r²SCAN run on low-density a-InGaZnO4 (ρ = 5.53 g/cm³), Zn atom (neighbours O at 1.96, 1.96, 1.96, 2.06 and 2.50 Å; nearest metal Ga at 2.95 Å), pristine, quenched model 8 (remark: not checked against measurements; a learned potential made the glass) finished: initial-state Zn 1s binding energy relative to the average for zinc in the defect-free film = -0.38 eV